Calculated properties

Crystal, Symmetry, System, Theory, Result
Nb5Cr, Cmmm, "+2% biaxial strain in the (001) plane, other dimensions held", r2SCAN, electronic density of states near the Fermi level (within about 0.2 eV) 1.258 states/eV per atom; E_strained − E_unstrained 15.28 meV atom⁻¹; direction-averaged in-plane stress σip (positive for tension) 7.397 GPa
Au6In2SnSb, "P-6m2, hexagonal", -, BLYP, calculated band gap 0.00 eV